DFT results

formula, space group, system, theory, remark, result
"SiO2 (amorphous, 4.1 surface OH per nm²)", -, "Zr atom (in C8H26N4Zr; bonded to 4 N, and to 2 O of the surface) of reacted Zr(NMe2)4 (turned into C8H26N4Zr (with H2 from the slab, on O)), at a coverage of 0.69/nm²", r²SCAN+rVV10, "one small patch, and a learned potential made the glass; the surface is metastable, as it has a lower form; other products may be lower", smallest bonded Zr–N distance 2.05 Å; max. Zr-N bond distance 2.43 Å; closest Zr–O contact distance to the surface 2.10 Å; maximum bond length r_max(Zr–O_surf) 2.35 Å; height h above the top non-H atom of the adsorbate-free slab 0.9 Å
singly coordinated O bonded to one Si near the a-SiO2/monolayer MoS2 interface, -, 0.5 Å into the a-SiO2 from interface 1, r²SCAN+rVV10, one site in one model; includes a wider rearrangement of the stack; not converged with the cell's size; the same calculation in HSE06 missed its lab check, "trap energy above the valence band of 1L MoS2, +1/-1 transition 0.68 eV"
amorphous WO3 with 4.1 OH/nm² (model of the native oxide on W), -, "HfCl4 adsorbed on a full inhibitor layer of bis(dimethylamino)dimethylsilane (bound by SiMe2(NMe2)2 + 2 H* → SiC4H13N* + C2H7N; 2.0 per nm²), less one molecule per cell,, simulation cell cross-section 1.46 nm²", HSE06-D3(BJ)//r²SCAN+rVV10, not checked against measurements; one patch of a glass that a learned potential made, ΔE_ads for the molecularly adsorbed state (negative = stable) -2.06 eV
LaCuPb, P63/mmc, r2SCAN structure, r2SCAN, -, ρλ along the a axis at constant λ 53.6 ×10⁻¹⁶ Ω m²; ρ₀λ product along c (constant mean free path approximation) 109 ×10⁻¹⁶ Ω m²; ratio λ/⟨σ⟩ of mean free path to direction-averaged conductivity (constant λ) 64.6 ×10⁻¹⁶ Ω m²
non-crystalline InGaZnO4 formed by cooling at 270 kelvin per picosecond, -, "O atom (neighbours Ga at 1.84 Å (which has 4 O), In at 2.15 Å (6 O), In at 2.18 Å (4 O); 3.61 Å from the defect) at an O vacancy holding one H (charge -1; as H on metal; the missing O was bonded to 2 In and 1 Ga; nearest metals In at 1.8 Å, Ga at 2.1 Å, In at 2.4 Å, In at 3.5 Å and Ga at 3.5 Å)", r2SCAN, "not checked against measurements; a learned potential made the glass; it may ionize in a larger cell; metals trap two of the electrons, and in HSE06 such forms are almost never as stable as charge +1; without the cell's charged background, about 0.2 eV higher per unit of positive charge; with the core hole its sign may differ", "O 1s XPS binding energy shift (initial-state approximation) referenced to the mean of all O sites in the defect-free film -0.48 eV; O 1s binding energy shift without final-state effects, relative to the same atom in the absence of the defect -0.69 eV"
Ga2O3 in the amorphous phase, -, "Ga atom (bonded to 4 O; 3.35 Å from the defect) at interstitial H (charge +1; as a hydroxyl; nearest metals Ga at 2.5 Å, Ga at 2.6 Å, Ga at 2.9 Å, Ga at 3.0 Å and Ga at 3.3 Å)", LAK on r²SCAN geometries, such values missed their lab check; a learned potential made the glass, ⁷¹Ga quadrupole coupling constant (C_Q) -16.4 MHz
polar orthorhombic (Pca21) Hf0.5Zr0.5O2 with La on 12.5% of the cation sites and compensating vacancies on 3.12% of the O sites, -, "stress-free, one quasi-random Hf14Zr14La4O62 cell", r²SCAN+rVV10, -, effective coordination number (ECN) of La 7.1; mean bond distance of La to its bonded neighbours 2.430 Å; effective coordination number (ECN) of Hf 6.6; mean bond distance of Hf to its bonded neighbours 2.131 Å; effective coordination number (ECN) of Zr 6.2; mean bond distance of Zr to its bonded neighbours 2.131 Å
As1 Ge1 Se1, Pnna, F_Se center, HSE06, a charge may not be stable; this method missed its lab check on levels, full width at half maximum of the emission band at 300 K for hole capture at charge 0 0.45 eV
an antiparallel bilayer of PtS2 in AbC AcB stacking, -, "sites lettered from the bottom, anions in capitals, doped by two symmetric gates, carriers at 300 K, atoms held fixed", rev-vdW-DF2 with spin-orbit coupling, not checked against measurements, fraction of carriers in layer 1 from the bottom at a hole density of 3×10¹³ cm⁻² 0.55; fraction of carriers in layer 2 from the bottom at a hole density of 3×10¹³ cm⁻² 0.45; fraction of carriers in layer 1 from the bottom at a hole density of 1×10¹³ cm⁻² 0.55; fraction of carriers in layer 2 from the bottom at a hole density of 1×10¹³ cm⁻² 0.45; fraction of carriers in layer 1 from the bottom at a hole density of 0.3×10¹³ cm⁻² 0.56; fraction of carriers in layer 2 from the bottom at a hole density of 0.3×10¹³ cm⁻² 0.44
amorphous In-Ga-Zn-O (In:Ga:Zn = 1:1:2), -, "O atom (bonded to 2 In, 1 Ga and 1 Zn at 1.86 to 2.28 Å), pristine structure from quench run 4", r²SCAN with semicore states, such values missed their lab check; a learned potential made the glass, ¹⁷O C_Q -4.03 MHz
amorphous In-Ga-Zn-O (In:Ga:Zn = 1:1:4), -, "O atom (bonded to 1 Ga and 3 Zn; 3.24 Å from the defect) at an O vacancy (charge 0; the missing O was bonded to 1 In, 1 Ga and 2 Zn; nearest metals Ga at 1.6 Å, Zn at 1.7 Å, In at 2.4 Å, Zn at 2.6 Å and Zn at 3.3 Å)", r2SCAN, not checked against measurements; a learned potential made the glass; with the core hole its sign may differ, "O 1s XPS binding energy shift (initial-state approximation) referenced to the mean of all O sites in the defect-free film 0.70 eV; O 1s binding energy shift without final-state effects, relative to the same atom in the absence of the defect 0.06 eV"
PF3* on Rh(211), -, -, optB88-vdW//rev-vdW-DF2, the same calculation in rev-vdW-DF2 missed its lab check on binding energies, "adsorption Gibbs free energy ΔG_ads(T, p) at T = 200 °C and p = 10 Pa, harmonic approximation -0.59 eV; adsorption Gibbs free energy ΔG_ads(T, p) at T = 300 °C and p = 10 Pa, harmonic approximation -0.34 eV; adsorption Gibbs free energy ΔG_ads(T, p) at T = 400 °C and p = 10 Pa, harmonic approximation -0.10 eV"
gaseous SiMe2(NH2), -, name: amidodimethylsilicon, ωB97X-D3(BJ), -, vibrational zero-point energy 2.716 eV
HfO2 with the monoclinic P21/c structure and dual cation substitution by Al (6.25%) and Nb (6.25%), -, "0% biaxial strain relative to the polar phase's (001) plane, lowest-energy orientation for this phase, one Hf28Al2Nb2O64 SQS cell", r2SCAN, not checked against measurements, "shortest axis of the pseudocubic unit cell 4.991 Å; intermediate pseudocubic lattice parameter 5.247 Å; max(apc, bpc, cpc) 5.257 Å"
monoclinic HfO2(001) after amination to coverages of 3.8 nm⁻² bridging NH2 and 3.8 nm⁻² bridging OH, -, "inhibitor layer of aniline (bound by aniline + NH2* → C6H6N* + NH3), simulation cell cross-section 1.06 nm²", r²SCAN+rVV10, this method missed its lab check on layers' densities and losses; the slab has a lower form, "areal density at saturation (limit: no sites left, or further molecules bound more than 0.5 eV less strongly than the first) 3.8 molecules per nm²"
defect complex of Sn_Zn and H near the interface of amorphous Al2O3 on amorphous InGaZn4O7, -, 0.3 Å into the a-InGaZn4O7 from interface 1, HSE06, one site in one model; one charge is only metastable; the glass itself may hold the carrier; its depth differs with its charge; this method missed its lab check, thermodynamic transition level ε(+3/+2) relative to the valence band maximum of amorphous InGaZn4O7 2.52 eV
Ti substituting for Ru at the Σ5 (310)[001] symmetric tilt grain boundary in CsCl-type RuAl, -, 3.55 solute atoms per nm², LAK + Landauer transport, the same calculation in r2SCAN missed its lab check on pure metals' clean boundaries; may not be converged, increase in resistance-area product over the clean boundary 0.32 fΩ m²; ASR (area-specific resistance) 2.89 fΩ m²; 1 − T̄ (T̄ = mean electron transmission probability) 79.0 %; Landauer–Büttiker conductance per unit area 0.2737 ×10¹⁵ S/m²
La1 Rh1 Zn1, Pnma, "DFT-r2SCAN optimised structure, b0 < a0 < c0", LAK + Boltzmann transport with a constant mean free path, the same calculation in r2SCAN missed its lab check; a component's sign depends on the scattering that is assumed; so anisotropic that a polycrystal's value can lie far from the mean, "low-field Hall coefficient R0 for H ∥ a at T = 295 K -9.93 ×10⁻¹⁰ m³/C; weak-field ordinary Hall coefficient at 295 K with the magnetic field along the b axis -2.52 ×10⁻¹⁰ m³/C; ordinary weak-field Hall coefficient at 295 K with the field along the c axis (negative for electron-like carriers) -1.15 ×10⁻¹⁰ m³/C; 295 K ordinary Hall coeff. (low field, avg. over directions, − for electrons, + for holes) -4.53 ×10⁻¹⁰ m³/C"
AlCl3/anatase TiO2(001) adsorption system with a bare substrate, -, "adsorbed as the whole molecule, 0.78 per square nanometre", r²SCAN+rVV10, "not checked against measurements; partly dissociated, with a bond stretched by over 18%; the real surface's reconstruction is left out; a bond of the surface opens", adsorption energy referenced to half a gas-phase Al2Cl6 molecule -3.77 eV
"CH3CH(CH3)NCCH2(a) → CH3CH(CH3)N(a) + CH2C(a), NiAl(110), Al/Ni termination", -, -, rev-vdW-DF2, this method missed its lab check, "forward barrier Ea,fwd, referenced to the adsorbed reactant 1.01 eV; saddle-point energy with respect to the gaseous reactant -0.84 eV"
clean (110)-oriented copper surface, -, "recoil ejection of Cu from the surface, single trajectory, 4.723 eV recoil of the topmost Cu atom along the outward surface normal, 7 Cu–Cu bonds to the substrate, cell area 0.72 nm², T = 0 K", r²SCAN molecular dynamics, -, height gained by the copper atom after 154.33 fs 3.52 Å
ceria (CeO2), -, H_i center, DD-RSH-CAM, r2SCAN misplaces the host's 4f levels; not checked against measurements, (+/0) thermodynamic transition level above the valence band edge 3.36 eV; (+/0) thermodynamic transition level below the conduction band edge 1.78 eV
coherently strained V on Au(111), -, 3 ML thick, r²SCAN+rVV10, -, electronic work function (EWF) 3.75 eV; nearest-neighbour distance between first-layer atoms and substrate Au atoms 2.72 Å; Bader atomic charge averaged over the first layer 0.47 e; magnitude of the Hirshfeld spin population N↑ − N↓ per atom in the top layer 2.28 μB; surface-layer d-band centre with respect to the Fermi level 0.73 eV
gas-phase reaction H2O + SiH(OSiH3)3 → H2 + Si(OH)(OSiH3)3, -, second reactant: a molecular model of a hydride; surface modeled: silica, transition-state theory with Eckart tunneling on CCSD(T)//ωB97X-D3(BJ), not checked against measurements, "log10 k at 100 °C (high-pressure limit, k in cm³ molecule⁻¹ s⁻¹) -34.2; log10 k at 200 °C (high-pressure limit, k in cm³ molecule⁻¹ s⁻¹) -29.9; log10 k at 300 °C (high-pressure limit, k in cm³ molecule⁻¹ s⁻¹) -27.1; log10 k at 400 °C (high-pressure limit, k in cm³ molecule⁻¹ s⁻¹) -25.0"